First-principles data

formula & symmetry & measured & functional & G [GPa] & Young's modulus E [GPa] \\
\hline
Li-La-Pr-Ga compound Li$_2$La$_2$Pr$_4$Ga & No. 139 & - & DFT (PBEsol) & 17 & 42 \\
lutetium tin oxide Lu$_5$Sn$_3$O & No. 193 & - & r²SCAN+rVV10 & 62 & 151 \\
U-Mn compound UMn$_2$ & No. 227 & - & DFT (r2SCAN) & 66 & 150 \\
strontium lanthanum silicide Sr$_7$LaSi$_{16}$ & No. 65 & - & r²SCAN+rVV10 & 28 & 73 \\
hexagonal delafossite copper scandium oxide & - & - & r²SCAN+rVV10 & 48 & 131 \\
DyInO3 & R-3 & - & DFT (r2SCAN) & 62 & 166 \\
beryllium indium aluminum sulfide BeInAlS$_4$ & No. 82 & - & DFT (r2SCAN) & 31 & 78 \\
Be$_2$SiO$_4$ (beryllium silicate) & No. 148 & shear modulus = 98.9 GPa (phenacite, single crystal, 298 K, isotropic average) & DFT (r2SCAN) & 104 & 264 \\